Formula, System, Method, Remark, Zero-point-corrected log10 of the reverse reaction rate in s⁻¹ at 125 °C, Zero-point-corrected log10 of the reverse reaction rate in s⁻¹ at 400 °C
a C dangling bond (backed by three Si) near the interface of SiO2 on the polar faces of 4H-SiC, "0.8 Å into the 4H-SiC from interface 2, the C face, (000-1), of 4H-SiC against SiO2, total charge 0, reaction: C-F + H2O → C-OH + HF", r²SCAN+rVV10 + transition-state theory with a kT/h prefactor, one path at one site in one model; an end point may not be fully relaxed; not checked against measurements, -35.6, -15.5